Task: estimate the GGA-PBEsol result for Ca2Co4Ge3P (P4mm).
Answer: density 6.21 g cm⁻³, decomposition energy (negative if stable) 3 meV atom⁻¹ and total DOS at the Fermi energy 0.62 per eV per atom

Q: What does r2SCAN+rVV10 give for the magnesium gallium aluminum sulfide MgGaAlS₄ (I4̄, No. 82)?
A: The density is 2.71 g cm⁻³, the decomposition energy (negative if stable) is 19 meV atom⁻¹ and the atomization energy per atom is 4.22 eV atom⁻¹.

Q: What does r²SCAN give for the cadmium tin arsenide CdSn₂As₂ (R3̄m, No. 166)?
A: The density is 6.72 g cm⁻³, the decomposition energy (negative if stable) is 79 meV atom⁻¹, the atomization energy per atom is 2.75 eV atom⁻¹ and the total DOS at the Fermi energy is 0.26 per eV per atom.

Task: estimate the r2SCAN+rVV10 result for the barium bismuth oxide Ba₈Bi₄O₃ (C2, No. 5).
Answer: density 5.94 g cm⁻³, decomposition energy (negative if stable) 139 meV atom⁻¹ and atomization energy per atom 4.18 eV atom⁻¹

Q: What does r²SCAN give for stannite Cu2ZnSiTe4 (I-42m)?
A: The density is 5.71 g cm⁻³, the decomposition energy (negative if stable) is 12 meV atom⁻¹ and the atomization energy per atom is 3.11 eV atom⁻¹.
Experiment gives it a density of 5.77 g/cm³ (stannite, 300 K, X-ray).

Q: What does r²SCAN give for scheelite-type lutetium arsenate?
A: The density is 7.76 g cm⁻³, the decomposition energy (negative if stable) is 8 meV atom⁻¹ and the atomization energy per atom is 5.67 eV atom⁻¹.

Q: What does r2SCAN+rVV10 give for C38-type manganese aluminum germanide?
A: The density is 5.82 g cm⁻³, the decomposition energy (negative if stable) is 0 meV atom⁻¹, the atomization energy per atom is 3.97 eV atom⁻¹ and the total DOS at the Fermi energy is 0.30 per eV per atom.
In experiments on MnAlGe (P4/nmm), the density is 5.65 g/cm³ (tetragonal).

Q: What does r²SCAN give for the strontium zirconium oxide SrZr₅O₁₁ (Cmcm, No. 63)?
A: The density is 4.76 g cm⁻³, the decomposition energy (negative if stable) is 66 meV atom⁻¹ and the atomization energy per atom is 7.25 eV atom⁻¹.

Task: estimate the r2SCAN+rVV10 result for InGeS₃ (P3̄1m, No. 162).
Answer: density 4.19 g cm⁻³, decomposition energy (negative if stable) 6 meV atom⁻¹ and atomization energy per atom 3.76 eV atom⁻¹

Q: What does r2SCAN+U give for the lead manganese oxide PbMn₄O₈ (C2/m, No. 12)?
A: The density is 5.02 g cm⁻³ and the decomposition energy (negative if stable) is 47 meV atom⁻¹.

Q: What does r²SCAN give for dibarium trisilicate (Ba₂Si₃O₈) (P2₁/c, No. 14)?
A: The density is 3.95 g cm⁻³, the decomposition energy (negative if stable) is 0 meV atom⁻¹ and the atomization energy per atom is 6.34 eV atom⁻¹.
As measured, it has a density of 3.93 g/cm³.

Q: What does r²SCAN give for HoPtGa intermetallic (Pnma, No. 62)?
A: The density is 12.47 g cm⁻³, the decomposition energy (negative if stable) is -69 meV atom⁻¹ and the total DOS at the Fermi energy is 0.47 per eV per atom.

Q: What does r²SCAN give for Cu2MgGeSe4 (I-4)?
A: The density is 4.95 g cm⁻³, the decomposition energy (negative if stable) is 25 meV atom⁻¹ and the atomization energy per atom is 3.51 eV atom⁻¹.

Task: estimate the r²SCAN result for AgIn₂AsS₂ (Cc, No. 9).
Answer: density 5.08 g cm⁻³, decomposition energy (negative if stable) 31 meV atom⁻¹ and atomization energy per atom 3.22 eV atom⁻¹

Q: What does r²SCAN give for Sc6FeSb2 (P-62m)?
A: The density is 4.73 g cm⁻³, the decomposition energy (negative if stable) is 19 meV atom⁻¹, the atomization energy per atom is 4.37 eV atom⁻¹ and the total DOS at the Fermi energy is 0.65 per eV per atom.

Q: What does r²SCAN give for Tm₄NiIn intermetallic (F4̄3m, No. 216)?
A: The density is 9.60 g cm⁻³, the decomposition energy (negative if stable) is 4 meV atom⁻¹ and the total DOS at the Fermi energy is 0.93 per eV per atom.

Task: estimate the r²SCAN result for InSi₃C₃N (Pm, No. 6).
Answer: density 4.56 g cm⁻³, decomposition energy (negative if stable) 227 meV atom⁻¹ and atomization energy per atom 5.72 eV atom⁻¹

Task: estimate the r²SCAN result for the nickel iridium silicide NiIr₃Si₂ (P4̄m2, No. 115).
Answer: density 13.50 g cm⁻³, decomposition energy (negative if stable) 34 meV atom⁻¹, atomization energy per atom 6.43 eV atom⁻¹ and total DOS at the Fermi energy 0.54 per eV per atom

Task: estimate the r²SCAN result for the titanium tin oxide Ti₂SnO₆ (P4₂/mnm, No. 136).
Answer: density 5.22 g cm⁻³, decomposition energy (negative if stable) 39 meV atom⁻¹ and atomization energy per atom 6.10 eV atom⁻¹

Task: estimate the r2SCAN+rVV10 result for Cd₂Sn₂SbP₃ (C2, No. 5).
Answer: density 5.16 g cm⁻³, decomposition energy (negative if stable) 26 meV atom⁻¹ and atomization energy per atom 2.98 eV atom⁻¹

Q: What does r²SCAN give for Al₄Sb₃As (I4̄2m, No. 121)?
A: The density is 4.11 g cm⁻³, the decomposition energy (negative if stable) is 17 meV atom⁻¹ and the atomization energy per atom is 3.45 eV atom⁻¹.

Q: What does r2SCAN+U give for the copper vanadium oxide Cu₅V₂O₁₀ (P1̄, No. 2)?
A: The density is 4.69 g cm⁻³ and the decomposition energy (negative if stable) is 23 meV atom⁻¹.
Experiment gives Cu5V2O10 (stoiberite, P21/c) a density of 5 g/cm³.

Task: estimate the r2SCAN+rVV10 result for the mercury cadmium telluride HgCd₃Te₄ (P4̄3m, No. 215).
Answer: density 6.28 g cm⁻³, decomposition energy (negative if stable) 4 meV atom⁻¹ and atomization energy per atom 2.27 eV atom⁻¹

Task: estimate the revTPSS result for FeCo7 (Im-3m).
Answer: density 9.07 g cm⁻³ and total DOS at the Fermi energy 1.12 per eV per atom

Task: estimate the r2SCAN+rVV10 result for germanium ditelluride (GeTe₂) (P3̄m1, No. 164).
Answer: density 6.67 g cm⁻³, decomposition energy (negative if stable) 97 meV atom⁻¹, atomization energy per atom 2.95 eV atom⁻¹ and total DOS at the Fermi energy 0.50 per eV per atom

Q: What does r2SCAN+rVV10 give for the silver tungsten selenide Ag₂WSe₄ (I4̄2m, No. 121)?
A: The density is 6.38 g cm⁻³, the decomposition energy (negative if stable) is 94 meV atom⁻¹ and the atomization energy per atom is 3.88 eV atom⁻¹.

Q: What does r²SCAN give for In₈Sn intermetallic (I4/mmm, No. 139)?
A: The density is 7.25 g cm⁻³, the atomization energy per atom is 2.48 eV atom⁻¹ and the total DOS at the Fermi energy is 0.38 per eV per atom.

Q: What does GGA-PBEsol give for the scandium osmium germanide Sc₄Os₇Ge₆ (Im3̄m, No. 229)?
A: The density is 12.22 g cm⁻³, the decomposition energy (negative if stable) is 46 meV atom⁻¹ and the total DOS at the Fermi energy is 0.91 per eV per atom.

Q: What does vdW-DF3-opt2 give for Mg₂Ga₂Se₄S (P3̄m1, No. 164)?
A: The density is 4.34 g cm⁻³ and the decomposition energy (negative if stable) is 23 meV atom⁻¹.

Task: estimate the r2SCAN+rVV10 result for the titanium tin antimonide Ti₁₀Sn₃Sb₃ (P6̄2m, No. 189).
Answer: density 6.65 g cm⁻³, decomposition energy (negative if stable) 16 meV atom⁻¹, atomization energy per atom 4.75 eV atom⁻¹ and total DOS at the Fermi energy 0.52 per eV per atom

Q: What does r²SCAN give for dicalcium silicide (Ca₂Si) (Fm3̄m, No. 225)?
A: The density is 1.96 g cm⁻³, the decomposition energy (negative if stable) is -43 meV atom⁻¹ and the atomization energy per atom is 3.49 eV atom⁻¹.
Measurements on Ca2Si (Pnma) find a density of 2.12 g/cm³ (X-ray density).

Task: estimate the r²SCAN result for TlAlSiO₄ (Pnma, No. 62).
Answer: density 5.10 g cm⁻³, decomposition energy (negative if stable) -35 meV atom⁻¹ and atomization energy per atom 5.81 eV atom⁻¹